Simulation summary

Calculations on TiNbSbO6 (C2) (gap: G0W0, wavelength: 589, thickness: 500) with r²SCAN with independent particles and G0W0's gap, at 589 nm yield a n at 589 nm (for ħω < direct E_g) of 2.39 and a refractive-index anisotropy Δn at 589 nm (when below the direct energy gap) of 0.096.

Calculations on ullmannite-type PdSbS (P213) with phonons alone in PBEsol, at 300 K yield an electron MFP at 300 K of 9.0 nm.

Calculations on BaHg2 (Imma) with r²SCAN+rVV10 yield a volume per atom of 30.3 A^3/atom.

With GGA-PBEsol, we obtain for KNb3O7 (Pmmm) a ΔE_f of -2.58 eV per atom.